Computed values

## surface reaction CH3N_ads → CH3_ads + N_ads on single-crystal Mo(111)
RPBE//rev-vdW-DF2 results
remark: not checked against measurements
reaction energy (each species adsorbed separately): -0.66 eV

## cyclo[CH2CH2CH2CH2CH2CH2]* → cyclo[CH2CH2CH2CH2CH2CH]* + H* on Ru(10-15)
r2SCAN+rVV10//rev-vdW-DF2 results
remark: not checked against measurements
reaction energy (each species adsorbed separately): -0.45 eV

## methylated a-SiO2 slab modeling SiOCH, bearing 2.8 Si-CH3 groups and 1.4 OH groups per nm², reaction O-H* + Ru(acac)3 → O-Ru(acac)2* + Hacac (Ru(acac)3 = tris(acetylacetonato)ruthenium) at a full inhibitor layer of (dimethylamino)trimethylsilane (bound by SiMe3(NMe2) + H* → SiC3H9* + C2H7N; 0.7 per nm²), 1.45 nm² supercell
HSE06-D3(BJ)//r2SCAN+rVV10 results
remark: not checked against measurements; one patch of a glass that a learned potential made; the separated products may be too high; the slab may have a lower form
reaction energy (from the separated reactants to the separated products): 1.15 eV